Calculated properties

PET-MAD-S 1.6 (machine-learned potential) run on SnZrSe₄, antimony dopant on a tin site in a sheet, 1 in every 6 substituted finished: ΔE_sub = 0.55 eV
DFT-PBE run on Ge3Si (space group C2/m), P substituting for Si, under +1% of biaxial strain in the (11-20) plane, 1 in 8 (remark: doubtful: it includes the strain energy of another functional's geometry) finished: ΔE_sub = 0.34 eV